{"formula": "Sn3S2Se4", "sg": "P3m1", "xc": "PET-MAD-S 1.6+D3(BJ) (machine-learned potential)", "isotropic shear modulus μ (Hill approximation) [GPa]": 19.78, "E_VRH [GPa]": 50.47, "stiffness matrix element C11 [GPa]": 113.0, "stiffness matrix element C12 [GPa]": 41.37, "stiffness matrix element C13 [GPa]": 14.49, "stiffness matrix element C33 [GPa]": 35.47}
{"formula": "AlNi6Ti5", "sg": "Immm", "xc": "MACE-MPA-0 (machine-learned potential)", "bulk modulus K [GPa]": 139}